Y4Ga2N, film, in (001) orientation,, roughly 15 angstroms thick, using the ordered phase's crystallographic axes / HSE06 / density of states within about 0.2 eV of the Fermi level: 0.431 states/eV per atom
PtAuSn4 (space group P4/mmm, No. 123), (101) face, 7.6 Å thick layer / AM05 (remark: doubtful) / density of states within about 0.2 eV of the Fermi level: 0.384 states/eV per atom
IrPdCuGa (space group F-43m, No. 216), (110) face, 4.2 Å thick layer / HSE06 / density of states within about 0.2 eV of the Fermi level: 0.341 states/eV per atom
Co2CuSn4 (space group R-3m, No. 166), (10-11) face, 3.5 Å thick layer / HSE06 (remark: doubtful) / density of states within about 0.2 eV of the Fermi level: 0.577 states/eV per atom
Pt3Cu (space group P4/mmm, No. 123), (110) face, 9.7 Å thick layer / HSE06 / density of states within about 0.2 eV of the Fermi level: 0.745 states/eV per atom
Sc3BC3, film, in (110) orientation,, roughly 12 angstroms thick, using the ordered phase's crystallographic axes / PBEsol / density of states within about 0.2 eV of the Fermi level: 0.288 states/eV per atom
Mg4La2PtAg (space group Amm2, No. 38), (010) face, 8.8 Å thick layer / rMGGAC / density of states within about 0.2 eV of the Fermi level: 0.612 states/eV per atom
RhPd2In6 (space group P-3m1, No. 164) / HSE06 / density of states within about 0.2 eV of the Fermi level: 0.355 states/eV per atom
FePt4Ni3 (space group I4/mmm, No. 139), (100) face, 3.8 Å thick layer / HSEsol / density of states within about 0.2 eV of the Fermi level: 0.412 states/eV per atom / largest spin moment on one atom: 3.742 μB
Mg2ScZn (space group P4mm) / r²SCAN-L / density of states within about 0.2 eV of the Fermi level: 0.787 states/eV per atom / mean Fermi velocity: 3.920 10⁵ m/s
Fe5Ni, film, in (010) orientation,, roughly 15 Å in thickness, a {110} face of the cubic parent, outermost iron substituted with ruthenium / r²SCAN (remark: doubtful: the result may owe much to the strain of another method's geometry) / density of states within about 0.2 eV of the Fermi level: 0.851 states/eV per atom / spin polarisation near the Fermi level: -38.83 % / largest spin moment on one atom: 2.701 μB
SnGe3 (space group Cmcm) / r²SCAN+SOC / density of states within about 0.2 eV of the Fermi level: 0.020 states/eV per atom
MnIr2Co (space group I-4m2, No. 119), (100) face, 7.3 Å thick layer / r²SCAN / density of states within about 0.2 eV of the Fermi level: 0.955 states/eV per atom / spin polarisation near the Fermi level: -12.18 % / largest spin moment on one atom: 3.974 μB
Ni2ZrGe2 (space group P4/nmm, No. 129), (100) face, 5.7 Å thick layer / PBEsol / density of states within about 0.2 eV of the Fermi level: 0.761 states/eV per atom
SrZn2AlSi (space group I4mm, No. 107), (100) face, 6.4 Å thick layer / HSE06 (remark: doubtful) / density of states within about 0.2 eV of the Fermi level: 0.382 states/eV per atom
AsP (space group P3m1, No. 156) / HSE06+D3(BJ) / density of states within about 0.2 eV of the Fermi level: 0.064 states/eV per atom
Mg2Ag2In (space group P4/mbm, No. 127), (100) face, 3.8 Å thick layer / HSE06 (remark: doubtful) / density of states within about 0.2 eV of the Fermi level: 0.416 states/eV per atom
Mg4Zr5 (space group I4/mmm, No. 139), (100) face, 4.7 Å thick layer / LDA / density of states within about 0.2 eV of the Fermi level: 1.406 states/eV per atom
VMo3 (space group Immm, No. 71), (010) face, 6.5 Å thick layer / r²SCAN+SOC (remark: doubtful) / density of states within about 0.2 eV of the Fermi level: 1.079 states/eV per atom
Ca2Pt2Sn (space group Immm) / r²SCAN / density of states within about 0.2 eV of the Fermi level: 0.478 states/eV per atom
Y2Sb (space group P4/nmm, No. 129) / PBEsol / density of states within about 0.2 eV of the Fermi level: 0.787 states/eV per atom
L21 MnFe2Al, (110) face, 7.9 Å thick layer / vdW-DF-cx (remark: not the ground state) / density of states within about 0.2 eV of the Fermi level: 1.337 states/eV per atom / spin polarisation near the Fermi level: 14.99 % / largest spin moment on one atom: 1.978 μB
LaVNiP2 (space group I-4m2, No. 119), (100) face, 5.7 Å thick layer / PBEsol / density of states within about 0.2 eV of the Fermi level: 0.735 states/eV per atom / spin polarisation near the Fermi level: 29.80 % / largest spin moment on one atom: 1.625 μB
LaNi2SbN (space group Cmcm), (100) surface, 5.6 Å film / BLYP / density of states within about 0.2 eV of the Fermi level: 1.107 states/eV per atom